Calculations on a C–Zr defect pair (CAl–ZrAl) in alpha-Al2O3 (R-3c) (charge +1, spin 1/2, about C3 symmetry, nucleus: Al with 6 O at 1.84 to 1.96 Å, 2.96 Å from the atom with the most spin, mean of 3 alike) with DD-PBE0 on HSE06 geometries (remark: this charge is never the stable one; the isotropic part lacks core polarization) yield an isotropic ²⁷Al hyperfine coupling a of 5.16 MHz and an axial ²⁷Al hyperfine coupling b (A∥ = a + 2b) of 0.93 MHz.